{"compound": "nonpolar o-phase (Pbcn) ZrO₂ (111) film with 5 layers of metal ions and vacuum on both sides", "system": "indexing cell 5.0 Å × 5.6 Å × 5.2 Å, O-to-NH substitution density of 2 per 48 Å² per side", "method": "r²SCAN+rVV10", "remark": "the same calculation in HSE06 missed its lab check; the Pbcn crystal isn't quite a minimum; it may have no barrier to the lower form; sensitive to the arrangement of H; only metastable; the k-mesh can miss a band edge", "ionisation energy (from the bulk band edge, mean of both faces) [eV]": 7.21}